* ordered AgGa₁.₅Al₁.₅ (C2/m): r²SCAN 3p orbital population per Al atom (occupied states) 2.1, occupied Al 3p band center relative to the Fermi level -4.29 eV
* La₃Au₄Al₂ (C2/m): r²SCAN 3p orbital population per Al atom (occupied states) 2.3, occupied Al 3p band center relative to the Fermi level -2.60 eV
* ordered Hf₀.₅Zr₂.₅Zn₂ (P4/mmm): r²SCAN 5d orbital population per Hf atom (occupied states) 3.0, occupied Hf 5d band center relative to the Fermi level -1.37 eV, 4d orbital population per Zr atom (occupied states) 3.4, occupied Zr 4d band center relative to the Fermi level -1.67 eV, 3d orbital population per Zn atom (occupied states) 9.9, occupied Zn 3d band center relative to the Fermi level -7.33 eV
* La₂ScZrP₄ (P2/m): r²SCAN 5d orbital population per La atom (occupied states) 2.1, 4f orbital population per La atom (occupied states) 0.2, occupied La 4f band center relative to the Fermi level -2.08 eV, 3d orbital population per Sc atom (occupied states) 1.7, 4d orbital population per Zr atom (occupied states) 2.8, 3p orbital population per P atom (occupied states) 3.9
* Ag₃Au₂Br₈ (P1̄): r2SCAN+rVV10 4d orbital population per Ag atom (occupied states) 9.9, occupied Ag 4d band center relative to the Fermi level -2.87 eV, 5d orbital population per Au atom (occupied states) 9.4, occupied Au 5d band center relative to the Fermi level -4.33 eV, 4p orbital population per Br atom (occupied states) 5.4, occupied Br 4p band center relative to the Fermi level -3.16 eV
* CsNaPuCl6 (P-31c): r2SCAN+U 5p orbital population per Cs atom (occupied states) 6.0, DOS-weighted average of E − E_VBM over occupied Cs 5p states -6.00 eV, 6d orbital population per Pu atom (occupied states) 2.2, 5f orbital population per Pu atom (occupied states) 4.8, DOS-weighted average of E − E_VBM over occupied Pu 5f states -1.45 eV, 3p orbital population per Cl atom (occupied states) 5.4
* Ba₄Bi₂S (I4/mmm): r2SCAN+rVV10 5p orbital population per Ba atom (occupied states) 6.0, DOS-weighted average of E − E_VBM over occupied Ba 5p states -13.87 eV, 6s orbital population per Bi atom (occupied states) 1.9, DOS-weighted average of E − E_VBM over occupied Bi 6s states -9.41 eV, 6p orbital population per Bi atom (occupied states) 4.9, DOS-weighted average of E − E_VBM over occupied Bi 6p states -0.90 eV
* C₉H₁₃NO₆S (P2₁): r2SCAN+rVV10 2p orbital population per N atom (occupied states) 3.9, DOS-weighted average of E − E_VBM over occupied N 2p states -6.94 eV, 3p orbital population per S atom (occupied states) 1.5, DOS-weighted average of E − E_VBM over occupied S 3p states -6.40 eV